Calculated properties

[transition-state theory on optB88-vdW//r2SCAN+rVV10] methylated amorphous SiO2 (a model of SiOCH), with 2.8 Si-CH3 and 1.4 OH per nm², reaction O-[C3H9Si]* + Ru(acac)3 → O-Ru(acac)2* + [C3H9Si]acac (Ru(acac)3 = tris(acetylacetonato)ruthenium) at a full inhibitor layer of (dimethylamino)trimethylsilane (bound by SiMe3(NMe2) + H* → SiC3H9* + C2H7N; 0.7 per nm²), 1.45 nm² cell, gas at 10 Pa (remark: not checked against measurements; a higher saddle may lie on the way; crowded by its periodic images; from a constrained structure, not a true saddle; one patch of a glass that a learned potential made; the slab may have a lower form; with estimated vibrations): log10 of the net rate per site in s⁻¹, ignoring competing reactions (150 °C) = -23.6, log10 of the net rate per site in s⁻¹, ignoring competing reactions (250 °C) = -18.7, log10 of the net rate per site in s⁻¹, ignoring competing reactions (350 °C) = -16.5
[transition-state theory on rev-vdW-DF2//r2SCAN+rVV10] amorphous TiO2 with 4.1 OH per nm², reaction O-H* + MoCl5 → O-MoCl4* + HCl at a full inhibitor layer of acetylacetone (enol) (bound by Hacac + OH* → C5H7O2* + H2O; 2.0 per nm²), 1.46 nm² cell, gas at 10 Pa (remark: not checked against measurements; one patch of a glass that a learned potential made; with estimated vibrations): log10 of the net rate per site in s⁻¹, ignoring competing reactions (250 °C) = 2.6, log10 of the net rate per site in s⁻¹, ignoring competing reactions (400 °C) = 1.8, log10 of the net rate per site in s⁻¹, ignoring competing reactions (550 °C) = 1.4
[transition-state theory on optB88-vdW//r2SCAN+rVV10] a-Si2N2O with mixed termination (1.7 NH2 + 3.4 OH + 3.4 NH per nm²), reaction O-H* + Si2H6 → O-SiH2(SiH3)* + H2, 1.18 nm² cell, gas at 10 Pa (remark: r2SCAN+rVV10 missed its lab check on sticking probabilities; its edge-sharing tetrahedra may be unusually reactive; one patch of a glass that a learned potential made; the slab has a lower form): log10 of the net rate per site in s⁻¹, ignoring competing reactions (150 °C) = -9.5, log10 of the net rate per site in s⁻¹, ignoring competing reactions (250 °C) = -7.6, log10 of the net rate per site in s⁻¹, ignoring competing reactions (350 °C) = -6.2, log10 of the net rate per site in s⁻¹, ignoring competing reactions (450 °C) = -5.3
[transition-state theory on optB88-vdW//r2SCAN+rVV10] pristine W(110), reaction HfCl4 → HfCl3* + Cl* at a full inhibitor layer of dichlorodimethylsilane (bound by SiMe2Cl2 → SiC2H6* + 2 Cl*; 2.0 per nm²), 1.48 nm² cell, gas at 10 Pa (remark: not checked against measurements; from a constrained structure, not a true saddle; the inhibitors move aside, over an unknown barrier; the product can fall back, so it assumes a further step that takes 1 s; with estimated vibrations): log10 of the net rate per site in s⁻¹, ignoring competing reactions (150 °C) = -4.8, log10 of the net rate per site in s⁻¹, ignoring competing reactions (250 °C) = -6.5, log10 of the net rate per site in s⁻¹, ignoring competing reactions (350 °C) = -7.7